Computed values

Crystal	Space group	System	Functional	Total spin-up minus spin-down population of the C atoms [electrons]	Total spin-up minus spin-down population of the Ga atoms [electrons]	Total spin-up minus spin-down population of the Si atoms [electrons]
3C-CSi	F-43m	Ga on the Si site (GaSi), 3C, charge state 0, S = 1/2, approx. C_3v symmetry	PBEsol on HSE06 geometries	0.89	0.03	0.09